DFT results

PBEsol ΔSCF on r2SCAN+rVV10 geometries run on Ru(0001), with a quarter layer of O in hcp hollows (2×2), C atom (in C14H17Ru; bonded to 2 H and C, and to 2 Ru of the surface) of the adsorbed product of the step Ru(EtCp)2 → C14H17Ru* + H* (Ru(EtCp)2 dissociates at a C-H bond of an ethyl's CH3), coverage 0.99 per nm² (remark: its lab check passed, but had no case like this; the product may have lower forms) finished: binding energy E_b of the carbon 1s level with respect to the Fermi energy after calibration to one experimental line = 283.67 eV
CCSD(T)//ωB97X-D3(BJ) run on the gas-phase dissociation CFCl3 → CCl3 + F (remark: not checked against measurements) finished: bond cleavage energy at 0 K = 4.50 eV
ωB97M-V//PBE0-D3(BJ) run on gas-phase reaction Al(C2H5)2(CH3) → AlH(C2H5)(CH3) + C2H4 (remark: this method missed its lab check on main-group barriers) finished: enthalpy of activation at 298 K for a single step = 126.6 kJ mol⁻¹
r2SCAN meta-GGA run on hydrogen-terminated silicon (100) in the 2×1 reconstruction (one H at each end of every dimer), recoil ejection of SiH from the surface, kick 25° from the outward normal at a random open azimuth to the group SiH as a whole, which has 3 Si-Si bonds to the surface and whose Si lies 1.39 Å below the highest atom, 1.18 nm² cell at 0 K finished: mean length of its Si-Si bonds to the surface (before the kick) = 2.38 Å, Si-H bond length within the group (before the kick) = 1.49 Å, net Bader (AIM) charge on the group in the pre-recoil state = -0.01 e
optB88-vdW//r2SCAN+rVV10 run on a-Al2O3 slab with 7.2 surface OH per nm², reaction [C5H7O2]* + MoCl5 → Cl* + [C5H7O2]MoCl4* at a full inhibitor layer of acetylacetone (enol) (bound by Hacac + OH* → C5H7O2* + H2O; 3.6 per nm²), less one molecule per cell,, slab cell with a surface area of 1.11 nm² (remark: not checked against measurements; one patch of a glass that a learned potential made; the slab has a lower form) finished: reaction energy from the separated reactants to the adsorbed products = -0.19 eV
r2SCAN meta-GGA run on romarchite (SnO), nearest-neighbor V_O–V_O pair, charge 0, atom: O with 4 Sn at 2.21 to 2.26 Å, 2.6 Å from the defect (remark: the vacancy's electrons may be shared out unevenly) finished: ground-state Bader charge of O = -1.32 e, defect-induced change in the Bader charge on oxygen = 0.00 e
r2SCAN+rVV10 run on bare Mo(110), C atom (in CH3; bonded to 3 H, and to 3 Mo of the surface) of the adsorbed product of the step InMe3 → InMe2* + Me*, coverage 0.89 per nm² (remark: the product may have lower forms) finished: min. C-H bond distance = 1.11 angstrom, longest C–H bond length = 1.13 angstrom, min. C-Mo bond length (to surface) = 2.28 angstrom, longest adsorbate–surface C–Mo bond = 2.45 angstrom, height along the surface normal, measured from the adsorbate-free slab's topmost heavy atom = 1.7 angstrom
ωB97M-V//ωB97X-D3(BJ) run on gas-phase dissociative electron attachment e⁻ + Ge(O)Me2 → GeMe2 + O⁻ (remark: not checked against measurements; a structure keeps a stray imaginary mode) finished: thermodynamic energy threshold E_thr at 0 K = 3.19 eV
DFT (PBEsol) run on monoclinic (P21/c) ZrO2 with Al on 12.5% of the cation sites, Ge on 6.25% of the cation sites and compensating vacancies on 3.12% of the O sites, stress-free, one quasi-random Zr26Al4Ge2O62 cell finished: mean static dielectric constant at fixed strain = 20.5, lowest principal clamped static permittivity ε^S = 17.8, ε_2^S (static, ε_1^S ≤ ε_2^S ≤ ε_3^S, principal values) = 21.3, highest principal component of the static clamped-strain permittivity = 22.3
TASK on r2SCAN+rVV10 geometries run on P4mm BaTiO3(001) ferroelectric capacitor with RuO2-terminated SrRuO3(001) top and bottom electrodes in short circuit, 17 cation planes thick, ending in BaO, cubic perovskite SrRuO3 strained to fit the film, abrupt single-domain model, with Sr in place of all the outermost cations at its top interface, polarized away from the top interface (remark: the same calculation in HSE06 missed its lab check; sensitive to spin) finished: E_C − E_F at the interface that the polarisation points away from = 1.36 eV, electron barrier height for polarization directed toward the interface = 0.47 eV, p-type SBH (polarization away from the interface) = 1.24 eV, p-type SBH (polarization into the interface) = 2.13 eV
ωB97M-V without VV10//ωB97X-D3(BJ) run on gaseous Fe(C2H4)(CO)4, name: tetracarbonyl(ethylene)iron (remark: not checked against measurements) finished: static isotropic electronic polarizability α_iso = 16.6 Å³
binary-encounter-Bethe (BEB) theory on Hartree-Fock orbitals with an ωB97M-V threshold run on gaseous WO(NH2), name: amidooxotungsten (remark: not checked against measurements; Hartree-Fock's electronic state may differ from DFT's) finished: electron-impact ionization rate constant (Maxwellian EEDF, T_e = 2 eV) = 3.5e-16 m³/s, electron-impact ionization rate constant (Maxwellian EEDF, T_e = 3 eV) = 2.3e-15 m³/s, electron-impact ionization rate constant (Maxwellian EEDF, T_e = 5 eV) = 1.3e-14 m³/s, electron-impact ionization rate constant (Maxwellian EEDF, T_e = 10 eV) = 6.3e-14 m³/s
HSE06 hybrid DFT run on Y_Al in the Mo(110)/a-Al2O3/Mo(110) stack, interface 1, 2.7 Å from the electrode's outermost plane, site with 4 O neighbours, 8.9×10¹³ per cm² (remark: one site in one model) finished: number of electrons transferred from the defect to the electrode (Bader) = -0.31, Bader partial charge of Y = 2.19 e
binary-encounter-Bethe (BEB) theory on Hartree-Fock orbitals with an ωB97M-V threshold run on gaseous AlH3(thf), name: trihydrido(tetrahydrofuran)aluminium (remark: not checked against measurements) finished: electron-impact ionization rate constant (Maxwellian EEDF, T_e = 2 eV) = 4.7e-16 m³/s, electron-impact ionization rate constant (Maxwellian EEDF, T_e = 3 eV) = 3.5e-15 m³/s, electron-impact ionization rate constant (Maxwellian EEDF, T_e = 5 eV) = 2.1e-14 m³/s, electron-impact ionization rate constant (Maxwellian EEDF, T_e = 10 eV) = 1.1e-13 m³/s
RPBE//r2SCAN+rVV10 run on Ir(111) with a single adatom, reaction Ir(acac)* + Hacac(g) → Ir(acac)2* + 0.5 H2(g) at the added Ir atom (originally bonded to 3 Ir), A = 1.59 nm² per surface cell (remark: not checked against measurements) finished: ΔE_uptake of the ligand = 1.67 eV
DD-PBE0 on r2SCAN+rVV10 geometries run on Zr-substituted rutile TiO2 (1 Zr_Ti per 8-f.u. cell), (110) film at -2% biaxial strain, space group Imm2 (remark: not checked against measurements; for one orientation of the dopants) finished: computed band gap E_g = 3.23 eV
scalar-relativistic Hartree-Fock run on isolated neutral Mg–In diatomic system, lowest state found, referenced to the free atoms (remark: not checked against measurements) finished: energy relative to the separated atoms at R = 0.2 Å = 10565.0 eV, energy relative to the separated atoms at R = 0.25 Å = 6498.3 eV, energy relative to the separated atoms at R = 0.3 Å = 4298.3 eV, energy relative to the separated atoms at R = 0.35 Å = 3002.5 eV, energy relative to the separated atoms at R = 0.4 Å = 2140.3 eV, energy relative to the separated atoms at R = 0.45 Å = 1540.2 eV
r2SCAN-D4//PBE0-D3(BJ) run on gas-phase reaction In(nacnac) → In + nacnac, nacnac: N,N'-dimethyl-2,4-pentanediiminato (remark: not checked against measurements; spin-orbit coupling is treated only roughly) finished: bond-breaking enthalpy at 298 K = 324.9 kJ mol⁻¹
scalar-relativistic r2SCAN run on isolated neutral Mg–Tl diatomic system, lowest state found, referenced to the free atoms (remark: not checked against measurements; lacks spin-orbit coupling, which matters here) finished: energy relative to the separated atoms at R = 1.5 Å = 16.99 eV, energy relative to the separated atoms at R = 1.6 Å = 11.82 eV, energy relative to the separated atoms at R = 1.8 Å = 5.812 eV, energy relative to the separated atoms at R = 2 Å = 2.674 eV, energy relative to the separated atoms at R = 2.2 Å = 0.979 eV, energy relative to the separated atoms at R = 2.4 Å = 0.111 eV
B3LYP-D4/C-PCM run on second transition state in the aqueous cleavage of the Si-C bond of Si(OH)3-CH2OH (a cluster model of a low-k film, as made or after a plasma) by HF, 3 further explicit waters, etchant at 1 mol/L, associative path; at this point: Si-C breaks and 4 H transfers finished: internuclear distance of the scissile Si–C bond to the leaving group = 2.094 angstrom, imaginary frequency (absolute value) = 1326 1/cm
HSE06 on r2SCAN geometries run on amorphous InGaZnO4 of low density (4.75 g/cm³), O atom (bonded to 2 In and 1 Ga; 2.50 Å from the defect) at an O vacancy (charge 0; the missing O was bonded to 2 In and 1 Ga; nearest metals Ga at 1.6 Å, In at 1.8 Å, In at 2.4 Å, Ga at 3.4 Å and In at 3.6 Å) (remark: such values missed their lab check; a learned potential made the glass) finished: ¹⁷O quadrupole coupling constant (C_Q) = 5.75 MHz
LC-ωPBE-D3(BJ)/SMD//B3LYP-D4 run on the aqueous cleavage of the Si-O bond of Si(OSiH3)(OH)2-OSiH3 (a cluster model of SiO2) by water (helped by NH4⁺), 3 further explicit waters, etchant at 1 mol/L, an alternative to the lowest path found, associative path (remark: this method missed its lab check) finished: maximum Gibbs energy rise from the reactants or any minimum to a later transition state at 25 °C = 91.4 kJ mol⁻¹
r2SCAN meta-GGA run on Σ25 (534)[11-2] symmetric tilt grain boundary in CsCl-type RhAl finished: smallest distance between two Al atoms = 2.48 angstrom, nearest-neighbor Al-Rh distance (shortest) = 2.40 angstrom, smallest distance between two Rh atoms = 2.60 angstrom
ωB97X-D3(BJ) run on gaseous ZrEtCl⁺, doublet, cation of: chloro(ethyl)zirconium finished: net atomic charge of zirconium in the Hirshfeld scheme = 0.95 e, sum of Hirshfeld atomic charges over the CH2CH3 ligand = 0.14 e, net atomic charge of chlorine in the Hirshfeld scheme = -0.09 e, Zr Hirshfeld spin population = 0.94, Hirshfeld-integrated spin density on the ethyl moiety = 0.04, Cl Hirshfeld spin population = 0.02